With PBEsol, we obtain for Si: the Si(001) surface with 3 N and 2 H added, structure 448b29 a relative energy (starting structure = 0) of -2.56 eV.